Calculated properties

| Formula | Case | Functional | Remark | Result |
|---|---|---|---|---|
| excess Al atom in non-crystalline Zr2Al2O7 | charge state q = +3, electron chemical potential at midgap, average over the cells' most stable sites | HSE06 on r²SCAN geometries | not checked against measurements; a learned potential made the glass | solution energy (against a free Al atom) -7.42 eV |
| amorphous TiO2 | one H2 molecule, at one cell's lowest site, centred 2.45 Å from the nearest atom of the undisturbed glass, closest contact H to O 2.14 Å | rev-vdW-DF2 on r²SCAN+rVV10 geometries | not checked against measurements; a learned potential made the glass | solution energy (from the free gas, negative if bound) 0.18 eV |